First-principles data

r²SCAN+rVV10 run on BaZnAs2 [Cmcm] finished: partial DOS of Ba 5d states at E_F per eV and Ba atom = 0.099, partial DOS of Zn 3d states at E_F per eV and Zn atom = 0.011, partial DOS of As 4s states at E_F per eV and As atom = 0.026, partial DOS of As 4p states at E_F per eV and As atom = 0.34
r²SCAN run on Na5Au3 [I4/mcm] finished: partial DOS of Au 5d states at E_F per eV and Au atom = 0.026
r²SCAN run on CaAu2Bi [Fm-3m] finished: partial DOS of Ca 3d states at E_F per eV and Ca atom = 0.34, partial DOS of Au 5d states at E_F per eV and Au atom = 0.090, partial DOS of Bi 6s states at E_F per eV and Bi atom = 0.051, partial DOS of Bi 6p states at E_F per eV and Bi atom = 0.74
r²SCAN run on TaRuRhIr [Pmmm] finished: partial DOS of Ta 5d states at E_F per eV and Ta atom = 0.27, partial DOS of Ru 4d states at E_F per eV and Ru atom = 1.12, partial DOS of Rh 4d states at E_F per eV and Rh atom = 0.53, partial DOS of Ir 5d states at E_F per eV and Ir atom = 0.54